Calculated properties

PbZr₂GeS₆Se₂ [Cm, monoclinic], +1% biaxial strain in the (100) plane, other dimensions held | PET-MAD-S 1.6+D3(BJ) (machine-learned potential) | lowest q = 0 optical phonon frequency ν_opt (minus sign if imaginary) 30.43 cm⁻¹
AuPt₂Mg₃ [P4/mmm, tetragonal], +1.5% biaxial strain in the (110) plane, other dimensions held | PBEsol | lowest q = 0 optical phonon frequency ν_opt (minus sign if imaginary) 55.46 cm⁻¹
Pd₇Ti [I4/mmm, tetragonal] | PET-OMAD-S (machine-learned potential) | lowest q = 0 optical phonon frequency ν_opt (minus sign if imaginary) 107.1 cm⁻¹
Bi₂Sr₂RbCs [P4mm, tetragonal] | r2SCAN | lowest q = 0 optical phonon frequency ν_opt (minus sign if imaginary) 29.61 cm⁻¹ | directionally averaged lattice thermal conductivity κ_L at room temperature 0.582 W/m·K | in-plane (⊥ c) lattice thermal conductivity at room temperature 0.689 W/m·K | c-axis lattice thermal conductivity at room temperature 0.368 W/m·K | directionally averaged lattice thermal conductivity at room temperature without isotope scattering 0.583 W/m·K
Ba2GaNbO6 [I4/mmm], on the lattice of Sr2GaNbO6 | PBEsol | lowest q = 0 optical phonon frequency ν_opt (minus sign if imaginary) 138.8 cm⁻¹
anti-ThCr2Si2-type BiGd₂O₂, +1% biaxial strain in the (001) plane | PBEsol | lowest q = 0 optical phonon frequency ν_opt (minus sign if imaginary) 55.35 cm⁻¹
sulfur(IV) oxide [Pmc2₁, orthorhombic] | rVV10 | lowest q = 0 optical phonon frequency ν_opt (minus sign if imaginary) -160.3 cm⁻¹
TaNiF₆ [Fm3̄m, cubic] | PBEsol (remark: doubtful) | lowest q = 0 optical phonon frequency ν_opt (minus sign if imaginary) -70.51 cm⁻¹